compound; case; theory; remark; polar displacement of the metal atoms along the armchair direction at s = 0.33 Å [Å]; polar displacement of the metal atoms along the armchair direction at s = 0.74 Å [Å]; polar displacement of the metal atoms along the armchair direction at s = 1.14 Å [Å]; polar displacement of the metal atoms along the armchair direction at s = 1.47 Å [Å]; polar displacement of the metal atoms along the armchair direction at s = 1.91 Å [Å]; polar displacement of the metal atoms along the armchair direction at s = 2.25 Å [Å]
an SnS-type monolayer of SnSiS2 (Si and S above, Sn and S below); uniform polarization reversal at fixed lattice, s is the path length over all atoms; r²SCAN+rVV10; not checked against measurements; 0.51; 0.23; 0.14; 0.12; 0.15; 0.09